Computed values

MgSiF6 (R-3)
functional: r2SCAN
calculated band gap: 8.96 eV

Pd2Si (P-62m)
functional: r2SCAN
density: 9.45 g/cm³
energy above competing phases: -102 meV/atom
cohesive energy: 4.97 eV/atom
states at Fermi level: 0.19 per eV per atom
experiment: density 9.589 g/cm³ (Fe2P type, X-ray density)

Sc2O2S (P63/mmc)
functional: G0W0@r2SCAN
least direct gap by G0W0 from r2SCAN: 4.32 eV
excess of the least direct gap over the band gap by G0W0 from r2SCAN: 0.46 eV

Hg2Zr3Te8 (R-3m)
functional: r2SCAN+rVV10
net moment: 0.00 μB per atom

YNi4Cd (F-43m), interstitial hydrogen (H_i)
functional: r2SCAN
binding energy of one added H atom: 0.26 eV
volume that one added H atom takes up: 4.2 Å³
change of the cell's net moment with one H atom added: -0.40 μB

NdMg5Ni (Cmcm)
functional: r2SCAN
remark: 4f moments left out
net moment: 0.00 μB per atom

Ta-doped WSe2 (10^20.7 cm⁻³) grown at 1100 °C with an anion share of 0.55
functional: VASP (PBEsol with hybrid band edges)
remark: an upper limit
log10 of the compensating charge per cm³: 12

Ta2Os (P4/nmm), (001) slab
functional: r2SCAN
work function: 4.13 eV

CsTlF2 (Pmmn), (102) slab
functional: r2SCAN+rVV10
surface energy: 0.28 J/m²

Si: silicon with 2 C and 1 O added, and 1 Si removed, structure 6ed285
functional: our DFT code (PBEsol)
energy from the start: 0.41 eV

surface with HCC–Si(NH)–O–Si–Cl dimers at a strain of −1%
functional: PBE
strain and crowding energy: 1.13 eV per dimer

PdPtCu (C2/m), (110) surface
functional: r2SCAN
work function: 4.79 eV